Crystal & Space group & Method & Formation energy [eV per atom] \\
\hline
monoclinic sodium tin sulfide Na$_2$Sn$_2$S$_3$ & C2/m, No. 12 & HSE06+D3 & -0.82 \\